TASK predicts that Mo_Al point defect close to the interface of amorphous Al₂O₃ on amorphous InGa₃Zn₂O₈ (0.0 Å into the amorphous InGa3Zn2O8 from interface 1, at a site bonded to 5 O) (remark: one site in one model; the glass itself may hold the carrier) has a (+3/+2) charge transition level above the VBM of amorphous InGa₃Zn₂O₈ of 0.52 eV.

HSE06 predicts that Zn_Hf point defect close to the interface of amorphous HfO₂ on amorphous InGa₃Zn₂O₈ (1.7 Å into the amorphous HfO2 from interface 1, at a site bonded to 6 O) (remark: one site in one model; a metastable level; involves a charge at which the stack's own anions bond to each other; not converged with the cell's size; this method missed its lab check) has a (0/-1) charge transition level above the VBM of amorphous InGa₃Zn₂O₈ of 2.65 eV, an EC − Et (0/-1, a-InGa₃Zn₂O₈) of 0.21 eV, a (0/-1) charge transition level above the VBM of amorphous HfO₂ of 2.10 eV and an EC − Et (0/-1, a-HfO₂) of 3.45 eV.